We ran LAK on r2SCAN geometries on an O atom (bonded to 1 Ga and 2 Zn; 2.97 Å from the defect) at interstitial H (charge +1; as a hydroxyl; nearest metals Ga at 2.4 Å, In at 2.6 Å, Ga at 2.8 Å, Ga at 2.9 Å and Zn at 3.0 Å) in glassy InGaZnO₄ (remark: such values missed their lab check; a learned potential made the glass; includes a lasting rearrangement of the glass) and found that its quadrupole coupling C_Q of ¹⁷O is 4.68 MHz.